Computed values

Formula, Symmetry, System, Method, Remark, Result
amorphous In-Ga-O with In:Ga = 1:5, -, "O atom (bonded to 1 In and 3 Ga at 1.89 to 2.46 Å), pristine, quenched model 4", r²SCAN, such values missed their lab check; a learned potential made the glass, NQCC C_Q for ¹⁷O -2.16 MHz; quadrupolar asymmetry 0.87
Ta/V(110) (single adatom), -, -, transition-state theory on r2SCAN+rVV10 with PBEsol's prefactor, this method missed its lab check on barriers; the slab's magnetism may be an artefact, jump rate per path along the easiest diffusion direction at 25 °C 2e+08 s⁻¹; jump rate per path along the easiest diffusion direction at 100 °C 1.2e+09 s⁻¹; jump rate per path along the easiest diffusion direction at 250 °C 8.5e+09 s⁻¹; jump rate per path along the easiest diffusion direction at 400 °C 2.6e+10 s⁻¹
subsurface O interstitial in W(110), -, "least strongly bound atom of the O adlayer (10.5 nm⁻², 6 per cell), lowest-energy site at a depth of up to 2.15 Å, other adatoms remaining on the surface", rev-vdW-DF2, -, "O vib. freq. (fixed host, min. of 3 modes) 509 1/cm; O vib. freq. (fixed host, 2nd highest of 3 modes) 634 1/cm; O vib. freq. (fixed host, max. of 3 modes) 735 1/cm"
OH⁻-induced rupture of the Si–Si bond in the model SiGe cluster SiF₃-Si(SiH₃)(GeH₃)₂ in water, -, "3 extra explicit H2O, [etchant] = 1 M, associative pathway", ωB97M-V/C-PCM//B3LYP-D4, this method missed its lab check, "effective activation Gibbs energy at 25 °C (maximum rise above the lowest preceding minimum, reactants included) 46.0 kJ mol⁻¹; base-10 logarithm of the per-bond Eyring rate in s⁻¹ at 25 °C and an etchant concentration of 1 mol L⁻¹ 4.7"
normal spinel MgAl₂O₄, -, Au at an interstitial site, G0W0@r2SCAN + r2SCAN relaxation energies, "a lower state may be missing; spin-orbit coupling matters here, and is left out; less sure for a partly filled d or f shell; the host's gap may be too narrow; not converged with the cell's size; not checked against measurements", (2+/1+) double donor level above the valence band 2.00 eV; (1+/1-) transition level above the valence band 6.32 eV
alpha-cristobalite SiO₂ (101) surface carrying 4.9 × 10¹⁴ single silanols/cm², -, "loss peak (mostly the antisymmetric C-H stretch of CH3 bonded to O) in the infrared difference spectrum (after less before, reacting groups only, field normal to the surface, 20 cm-1 line width) of the step O-Hf(OMe)3* + H2O → O-Hf(OH)(OMe)2* + MeOH (earlier: Hf(OMe)4 monomer binds at O-H and loses OMe as MeOH), A_cell = 1.6 nm²", r2SCAN+rVV10, such values missed their lab check in r2SCAN+rVV10; the product may have lower forms, wave number (harmonic) 3071 1/cm
m-HfO₂(1̄11) fluorinated to 18.3 F per nm², -, "ligand transfer F* + SiCl(CH3)3 → Cl* + SiF(CH3)3, which hands Cl to a top Hf atom (originally bonded to 5 F and 3 O), A = 1.31 nm² per surface cell", transition-state theory on RPBE//r2SCAN+rVV10, "r2SCAN+rVV10 missed its lab check on barriers; a lower path may exist; a surface atom is also pulled from its site; the starting site has a lower form; the surface is metastable, as it has a lower form", log10 of the reaction rate per free site (s⁻¹) from the gas at 1 Torr and 150 °C -26.3; log10 of the reaction rate per free site (s⁻¹) from the gas at 1 Torr and 250 °C -21.3; log10 of the reaction rate per free site (s⁻¹) from the gas at 1 Torr and 350 °C -17.9
Ni₂Si, Pnma, "random substitution of silicon by nickel, defect site fraction 12.0/100 overall, 36% on Si sites, FM initial guess, static ions, mean over x, y and z", r2SCAN + Kubo-Greenwood on PBEsol geometries, "a cell changed shape, which a film might not allow; this functional tends to overestimate metals' moments", spin-up residual resistivity (spin parallel to the initial moments) 99 micro-ohm cm; spin-down residual resistivity (spin antiparallel to the initial moments) 180 micro-ohm cm
wurtzite GaN, -, "vacant Ga site neighboring a substitutional B impurity at the Ga site, most stable geometry for each charge state", DD-r2SCAN, not checked against measurements, "(1-/2-) double acceptor level above the valence band 2.18 eV; pressure coefficient of ε(-1/-2) − EV 4 meV/GPa; d(EC − ET)/dp, -1/-2 level 34 meV/GPa"
clean Ir(111), -, "Ti atom (in C4H12N2Ti; bonded to 2 N, and to 3 Ir of the surface) of the adsorbed product of the step Ti(NMe2)3* → Ti(NMe2)2* + NMe2* (earlier: Ti(NMe2)4 dissociates at its bond to NMe2), at a coverage of 0.98/nm²", r2SCAN+rVV10, the product may have lower forms, minimum Ti–N bond length 1.93 Å; largest bond length d(Ti–N) 2.04 Å; min. Ti-Ir bond length (to surface) 2.38 Å; maximum bond length r_max(Ti–Ir_surf) 2.74 Å; perpendicular height above the outermost heavy atom of the adsorbate-free substrate 2.0 Å
"amorphous mixed oxide of indium, gallium and zinc in the atomic proportions 3:1:2", -, "O atom (bonded to 2 In, 1 Ga and 1 Zn; 2.57 Å from the defect) at an O vacancy with one H 2.8 Å away (charge -1; as H on metal; the missing O was bonded to 2 In, 1 Ga and 1 Zn; the metals nearest to the vacant site are In at 1.5 Å, In at 2.1 Å, Zn at 2.2 Å, Ga at 2.2 Å and Ga at 3.4 Å)", r²SCAN, "such values missed their lab check; a learned potential made the glass; metals trap two of the electrons, and in HSE06 such forms are almost never as stable as charge +1", NQCC C_Q for ¹⁷O -2.53 MHz; quadrupolar asymmetry 0.35
"bare cubic TaN(100), distorted", -, "C atom (bonded to H, O and 2 C) of intact adsorbed AlMe2(OiPr), coverage 0.65 per nm²", r2SCAN ΔSCF on r2SCAN+rVV10 geometries, "its lab check passed, but had no case like this; the thin slab distorts; the surface is metastable, as it has a lower form; the slab is probably too thin, so it may be 0.4 eV off; the hole is probably overscreened in this small cell", "C 1s binding energy (referenced to the Fermi level, calibrated to one measured line) 287.44 eV"